Calculated properties

| Crystal | Symmetry | Functional | N(E) within ~0.4 eV of EF [states/eV per atom] |
|---|---|---|---|
| tetragonal Al4 Au1 Ba2 In3 | P-4m2, tetragonal | vdW-DF3-opt1 | 0.369 |